Computed values

Within optB88-vdW//rev-vdW-DF2, bond scission in Ir(CH2CHCH2)(CO)3* to give Ir(CH2CHCH2)(CO)2* and CO* on Ir(111) with a pre-existing NH adlayer of density 5.6 nm⁻² (lateral cell area: 1.61 nm²) (remark: the same calculation in rev-vdW-DF2 missed its lab check on clean surfaces' barriers; the layer has a lower arrangement that the search missed; the layer rearranges into a higher form than its reference, and a lower one may exist; the search may have missed a lower arrangement of the layer) is found to have an energy of the transition state relative to the gas-phase reactant of -2.70 eV.
Within rev-vdW-DF2, the surface reaction HCOOH* → CHOH* + O* over Mo(110) in the presence of 2.3 adsorbed acac groups per nm² (1.75 nm² cell, acac: acetylacetonate) (remark: this method missed its lab check on clean surfaces' barriers; the layer has a lower arrangement that the search missed; any barrier to entering the layer is left out) is found to have an energy of the transition state relative to the gas-phase reactant of -1.07 eV.
Within RPBE//rev-vdW-DF2, the reaction AlH3(N(CH3)3)* → AlH3* + N(CH3)3* on Ru(0001) precovered with 11.8 F per nm² (lateral cell area: 1.02 nm²) (remark: any barrier to entering the layer is left out; only an estimate, as no saddle converged) is found to have an energy of the transition state relative to the gas-phase reactant of -1.05 eV.
Within RPBE//rev-vdW-DF2, the decomposition of MoO2Br2* to MoO2Br* + Br* over silicon-terminated Mo3Si(110) with preadsorbed hydrogen (14.8 atoms/nm²) (lateral cell area: 1.35 nm²) (remark: the barrier may be too high, as the path starts above the reactants' lowest state; the layer rearranges into a higher form than its reference, and a lower one may exist) is found to have an energy of the transition state relative to the gas-phase reactant of 0.17 eV and an energy of the transition state less that on the clean surface, both relative to the gas of 1.23 eV.
CH3CH2I* → C2H5* + I* on Rh(111) with 1.3 hfac ligands per nm² preadsorbed (1.57 nm² cell, hfac: hexafluoroacetylacetonate) was studied in RPBE//rev-vdW-DF2 (remark: any barrier to entering the layer is left out; further bonds break past the saddle), where its energy of the transition state relative to the gas-phase reactant equals -0.10 eV.
SiH3N(CH3)2* → N(CH3)2* + SiH3* on Si-terminated NbSi2(10-12) with 7.8 CH3 nm⁻² preadsorbed (lateral cell area: 1.53 nm²) was studied in rev-vdW-DF2 (remark: this method missed its lab check on clean surfaces' barriers; the saddle has no imaginary mode on a rigid slab; the surface itself rearranges; the layer rearranges into a higher form than its reference, and a lower one may exist; may include a further rebuilding of the surface), where its energy of the transition state relative to the gas-phase reactant equals 1.08 eV.
SiH3N(CH3)2(ads) → N(CH3)2(ads) + SiH3(ads) on CoSi2(111) (Si termination, Co precoverage 5.4 nm⁻²) (lateral cell area: 1.12 nm²) was studied in optB88-vdW//rev-vdW-DF2 (remark: the same calculation in rev-vdW-DF2 missed its lab check on clean surfaces' barriers), where its energy of the transition state relative to the gas-phase reactant equals -1.46 eV.
Al(C2H5)3* → Al(C2H5)2* + C2H5* on the Al/Co-terminated CoAl(110) surface with 14.3 preadsorbed Al atoms/nm² (lateral cell area: 0.91 nm²) was studied in optB88-vdW//rev-vdW-DF2 (remark: the same calculation in rev-vdW-DF2 missed its lab check on clean surfaces' barriers; the saddle has no imaginary mode on a rigid slab), where its energy of the transition state relative to the gas-phase reactant equals -1.74 eV.